With HSE06, we obtain for O4 Si1 Zn2 (I-42m, tetragonal) an a-axis lattice constant of 4.759 Å, a length of lattice vector c of 7.739 Å, a mass per unit volume of 4.222 g/cc, an average distance from each atom to its closest neighbor of 1.732 Å and a min. internuclear distance of 1.631 Å. As measured, O4 Si1 Zn2 (willemite, R-3) has a density of 4 g/cm³ (specific gravity of mineral).

With r2SCAN, we obtain for Cu substituting for Si (CuSi) (next to 8 Mo and 2 Si) in Mo5 Si3 (C2/c, monoclinic) (1 in 12) an a-axis lattice constant of 10.82 Å, a unit cell dimension b of 9.661 Å, a length of lattice vector c of 4.874 Å, a ⟨d⟩ from the doped site to its 10 NNs of 2.576 Å and an atomic volume change ΔΩ/Ω$_{0}$ of 0.037 %.

With PBEsol, we obtain for Co3 Ir1 Ni4 (C2/m, monoclinic) an a-axis lattice constant of 16.78 Å, a unit cell dimension b of 2.513 Å and a length of lattice vector c of 4.308 Å.

With r2SCAN, we obtain for Ga substituting for Ag (GaAg) in phi-AgIn$_{2}$ (I4/mcm, tetragonal) (1 in 8) (remark: doubtful: the k-mesh, or the interpolation on it, may be too coarse) an a-axis lattice constant of 6.886 Å and a length of lattice vector c of 5.702 Å.